RuAgCu2, (11-20) film, about 8 Å thick, with Pt for the outermost Ag
functional: DFT (LDA)
near-Fermi-level density of states (DOS, window half-width ≈ 0.2 eV): 0.826 states/eV per atom

Zr6C2N, (101) slab, film thickness ca. 10 Å, Miller indices {301} in the underlying tetragonal lattice, Ge substitution at the outermost C positions
functional: DFT (r2SCAN)
near-Fermi-level density of states (DOS, window half-width ≈ 0.2 eV): 0.838 states/eV per atom

Ta2VFe in P4/mmm, (110) surface plane, 6.5-Å-thick slab
functional: MGGAC
near-Fermi-level density of states (DOS, window half-width ≈ 0.2 eV): 0.796 states/eV per atom
near-E_F spin polarization: -20.32 %
max. atomic spin moment m_s: 1.815 μB

Sc5Cu4Al in P4/mmm, (110) surface plane, 9.1-Å-thick slab
functional: r2SCAN+D3(BJ)-ATM
near-Fermi-level density of states (DOS, window half-width ≈ 0.2 eV): 0.841 states/eV per atom

Ti3Ir2Zn3 in P-62m, (10-10) surface, 18.1 Å film
functional: rev-vdW-DF2
near-Fermi-level density of states (DOS, window half-width ≈ 0.2 eV): 0.733 states/eV per atom

Zr4ZnInC2 in P-6m2, (11-20) surface plane, 6.6-Å-thick slab
functional: hybrid DFT (HSE06)
near-Fermi-level density of states (DOS, window half-width ≈ 0.2 eV): 0.481 states/eV per atom

B2 OsAl, (110) surface plane, 8.5-Å-thick slab
functional: DFT (r2SCAN)
near-Fermi-level density of states (DOS, window half-width ≈ 0.2 eV): 0.817 states/eV per atom

Ta4WMn5 in P4/mmm, (110) surface plane, 8.5-Å-thick slab
functional: hybrid DFT (HSE06)
near-Fermi-level density of states (DOS, window half-width ≈ 0.2 eV): 0.407 states/eV per atom